Computed values

Q: What does PBEsol ΔSCF on r2SCAN+rVV10 geometries give for a surface W atom (bonded to 10 W, and to Cl of the adsorbate; level with the adsorbate-free surface's top heavy atom; one of 4 alike) beside the adsorbed product of the step BCl3 → BCl2* + Cl* on clean (110) surface of tungsten (0.88 nm⁻² coverage) (remark: its lab check passed, but had no case like this; the product may have lower forms)?
A: The W 4f7/2 binding energy (referenced to the Fermi level, calibrated to one measured line) is 31.25 eV and the W 4f7/2 BE shift from the substrate signal is -0.14 eV.